Computed values

Compound & Space group & Theory & Mixing energy relative to CdSe and ZnSe in the P42/mnm structure [meV per atom] \\
\hline
ZnCdSe2 & Cmmm & r²SCAN0 & 9.835 \\